DFT results

Formula; System; Theory; Remark; Result
amorphous HfO2 with 6.7 OH per nm²; "reaction [C2H2N3]* + HfCl4 → Cl* + [C2H2N3]HfCl3* at a full inhibitor layer of 1,2,4-triazole (bound by triazole + OH* → C2H2N3* + H2O; 4.2 per nm²), 1.19 nm² cell, gas at 10 Pa"; transition-state theory on ωB97M-V//r2SCAN+rVV10; "not checked against measurements; from a constrained structure, not a true saddle; one patch of a glass that a learned potential made; the product can fall back, so it assumes a further step that takes 1 s; with estimated vibrations"; "log10 of the site-normalized net reaction rate in s⁻¹ at 150 °C, with competing channels neglected -0.2; log10 of the site-normalized net reaction rate in s⁻¹ at 250 °C, with competing channels neglected -0.1; log10 of the site-normalized net reaction rate in s⁻¹ at 350 °C, with competing channels neglected -1.8"
clean W(110) surface; "reaction [C6H5FN]* + MoCl5 → Cl* + [C6H5FN]MoCl4* at a full inhibitor layer of FC6H4NH2 (bound by FC6H4NH2 → C6H5NF* + ½ H2; 2.7 per nm²), surface cell area 1.48 nm², p = 10 Pa"; transition-state theory on r2SCAN+rVV10; "not checked against measurements; each molecule is taken to wait as the bound ion; from a constrained structure, not a true saddle; with estimated vibrations"; log10 of the rate constant of the reverse reaction in s⁻¹ at 400 °C 5.3
clean Cu(100) surface; "reaction [C4H9S]* + Ru(tmm)(CO)3 → [C4H9S]Ru(tmm)(CO)2* + CO (Ru(tmm)(CO)3 = tricarbonyl(trimethylenemethane)ruthenium) at a full inhibitor layer of butanethiol (bound by BuSH → C4H9S* + ½ H2; 5.9 per nm²), surface cell area 1.01 nm², p = 10 Pa"; transition-state theory on rev-vdW-DF2//r2SCAN+rVV10; "not checked against measurements; from a constrained structure, not a true saddle; with estimated vibrations"; log10 of the first-order rate constant for reaction of the adsorbed species, in s⁻¹, at 250 °C -49.7
amorphous InGaZnO4 with 6.9 OH/nm²; reaction O-H* + Ru(PhEt)(Et-chd) → O-Ru(PhEt)(Et-chd·H)* (Ru(PhEt)(Et-chd) = (1-ethyl-1,4-cyclohexadiene)(ethylbenzene)ruthenium), surface cell area 1.16 nm², p = 10 Pa; transition-state theory on rev-vdW-DF2//r2SCAN+rVV10; "this method missed its lab check on sticking probabilities; a lower path may exist; crowded by its periodic images; one patch of a glass that a learned potential made; the slab has a lower form"; "Arrhenius activation energy for reaction from the adsorbed state (250 °C) 1.11 eV; log10 of the first-order rate constant for reaction of the adsorbed species, in s⁻¹, at 250 °C 1.3; log10 of the rate constant of the reverse reaction in s⁻¹ at 250 °C 6.4; log10 of the site-normalised forward rate (s⁻¹) at 250 °C, reverse step neglected -4.3"
bare cubic TaN(100), distorted; "HfCl4 adsorbed on a full inhibitor layer of acetic acid (bound by AcOH → C2H3O2* + ½ H2; 5.2 per nm²), 1.54 nm² cell"; rev-vdW-DF2//r2SCAN+rVV10; "not checked against measurements; its electronic state is in doubt; the ideal slab's distortion is peculiar to this cell"; molecular adsorption energy (negative if bound) -0.30 eV
a-WO3 with 4.1 OH/nm² (W native oxide model); "H2 adsorbed on a full inhibitor layer of butylphosphonic acid (bound by BuPO3H2 + OH* → PC4H10O3* + H2O; 1.4 per nm²), 1.46 nm² supercell"; transition-state theory on optB88-vdW//r2SCAN+rVV10; "r2SCAN+rVV10 missed its lab check on layers' densities and losses; one patch of a glass that a learned potential made"; "log10 of the molecular desorption rate constant in s⁻¹ at 150 °C 12.9; log10 of the molecular desorption rate constant in s⁻¹ at 250 °C 13.0; log10 of the molecular desorption rate constant in s⁻¹ at 350 °C 13.0; log10 of the molecular desorption rate constant in s⁻¹ at 450 °C 13.0"
bare TiN(100); "reaction [C6H5N]H* + WF6 → [C6H5N]WF5* + HF at a full inhibitor layer of aniline (bound by aniline → C6H6N* + ½ H2; 4.5 per nm²), less one molecule per cell,, 1.78 nm² cell, gas at 10 Pa"; transition-state theory on optB88-vdW//r2SCAN+rVV10; "not checked against measurements; from a constrained structure, not a true saddle; the adsorbed precursor is ionized, so this holds only at about one per cell; the top may be a constrained point on the way into the layer; with estimated vibrations"; log10 of the first-order rate constant for reaction of the adsorbed species, in s⁻¹, at 400 °C 8.2
amorphous SiO2 with 4.1 OH per nm²; "reaction [C8H17O3P]H* + HfCp(NMe2)3 → [C8H17O3P]Hf(C5H5)(NMe2)2* + HNMe2 (HfCp(NMe2)3 = (cyclopentadienyl)tris(dimethylamido)hafnium) at a full inhibitor layer of octylphosphonic acid (bound by OctPO3H2 + OH* → PC8H18O3* + H2O; 4.1 per nm²), 1.45 nm² cell"; ωB97M-V//r2SCAN+rVV10; "not checked against measurements; from a constrained structure, not a true saddle; one patch of a glass that a learned potential made; the slab has a lower form"; "saddle-point energy relative to the isolated reactants 3.09 eV; activation barrier relative to the adsorbed state 3.88 eV"
bare Ru(0001); "reaction TiBr4 → TiBr3* + Br* at a full inhibitor layer of aniline (bound by aniline → C6H6N* + ½ H2; 1.9 per nm²), less one molecule per cell,, 1.57 nm² cell"; optB88-vdW//r2SCAN+rVV10; "not checked against measurements; from a constrained structure, not a true saddle"; "saddle-point energy relative to the isolated reactants -3.45 eV; ΔE_TS = E_TS(with inhibitor) − E_TS(without inhibitor), best site on each surface 0.14 eV"
bare Mo(110); "reaction [C12H28NSi]* + MoO2Cl2 → Cl* + [C12H28NSi]MoO2Cl* at a full inhibitor layer of (dimethylamino)dimethyl(octyl)silane (bound by SiMe2(nOct)(NMe2) → SiC12H28N* + ½ H2; 2.6 per nm²), 1.54 nm² cell, gas at 10 Pa"; transition-state theory on optB88-vdW//r2SCAN+rVV10; "not checked against measurements; from a constrained structure, not a true saddle; the adsorbed precursor is ionized, so this holds only at about one per cell; the top may be a constrained point on the way into the layer; with estimated vibrations"; log10 of the first-order rate constant for reaction of the adsorbed species, in s⁻¹, at 400 °C 0.0
a-Si3N4 with an areal density of 4.3 per nm² for NH2 and 4.3 per nm² for NH; "reaction N-H* + Hf(NMe2)4 → N-Hf(NMe2)3* + HNMe2 (Hf(NMe2)4 = tetrakis(dimethylamido)hafnium) at a full inhibitor layer of pinacolborane (bound by HBpin + H* → BC6H12O2* + H2; 1.7 per nm²), less one molecule per cell,, surface cell area 1.16 nm², p = 10 Pa"; transition-state theory on rev-vdW-DF2//r2SCAN+rVV10; "not checked against measurements; its edge-sharing tetrahedra may be unusually reactive; one patch of a glass that a learned potential made; the slab has a lower form; with estimated vibrations"; "log10 of the rate constant of the reverse reaction in s⁻¹ at 250 °C 11.2; log10 of the reaction probability per surface collision at 250 °C -4.6"
amorphous MoO3 with an OH density of 4.1 nm⁻², as a model of native Mo oxide; "reaction O-[C4H12NSi]* + HfCl4 → O-HfCl3* + [C4H12NSi]Cl at a full inhibitor layer of bis(dimethylamino)dimethylsilane (bound by SiMe2(NMe2)2 + H* → SiC4H12N* + C2H7N; 2.0 per nm²), less one molecule per cell,, 1.46 nm² supercell"; HSE06-D3(BJ)//r2SCAN+rVV10; "not checked against measurements; a surface atom is drawn up, over an unknown barrier; one patch of a glass that a learned potential made; the reference layer relaxed to a lower form"; "adsorbed-product state energy with respect to the isolated reactants -0.85 eV; ΔE_r for non-interacting reactants going to non-interacting products -0.24 eV"
Si(100) (2×1) reconstructed surface with every dimer atom capped by one Cl; "reaction Hf(NEtMe)4 → Hf(NEtMe)3* + NEtMe* (opening one of the surface's Si-Si bonds; Hf(NEtMe)4 = tetrakis(ethylmethylamido)hafnium), surface cell area 1.18 nm², p = 10 Pa"; transition-state theory on HSE06-D3(BJ)//r2SCAN+rVV10; "r2SCAN+rVV10 missed its lab check on sticking probabilities; a higher saddle may lie on the way; a lower path may exist; an electron probably moves on adsorption; crowded by its periodic images; with estimated vibrations"; log10 of the first-order rate constant for reaction of the adsorbed species, in s⁻¹, at 250 °C -21.6
Ge(100) (2×1) reconstructed surface with every dimer atom capped by one H; reaction Ge-H* + MoOCl4 → Ge-Cl* + MoHOCl3, 1.28 nm² supercell; r2SCAN+rVV10; not checked against measurements; "adsorbed-product state energy with respect to the isolated reactants -0.48 eV; ΔE_r for non-interacting reactants going to non-interacting products -0.07 eV; gaseous product desorption energy 0.41 eV"
hydroxylated monoclinic ZrO2(-111), with 4.5 bridging OH per nm², carrying the product of O-H* + Ru(EtCp)(NC4H4) → O-Ru(EtCp)* + pyrrole; reaction Ru(EtCp)* + H2 → RuH(EtCp)* + H* (with that H on an atom that held the fragment), 1.33 nm² supercell; optB88-vdW//r2SCAN+rVV10; "not checked against measurements; a barrierless path may exist; the precursor's own reaction is doubtful"; saddle-point energy relative to the isolated reactants 0.55 eV
OH-covered wurtzite CoO(0001) (5.7 bridging OH/nm²) as a model for the native oxide on Co; reaction O-H* + Hf(NO3)4 → O-Hf(NO3)3* + HNO3, 1.40 nm² supercell; rev-vdW-DF2//r2SCAN+rVV10; "r2SCAN+rVV10 missed its lab check on barriers; a lower path may exist; this method nearly closes the oxide's gap"; saddle-point energy relative to the isolated reactants -1.19 eV